formula  symmetry  theory  remark  result
orthorhombic Sr2ScNbO6  Amm2  PBE  doubtful: it includes the strain energy of another functional's geometry  E_form -3.1 eV/atom
trigonal PbSi2  P3m1  PBE+rVV10L  -  cell volume per atom 26 Å³/atom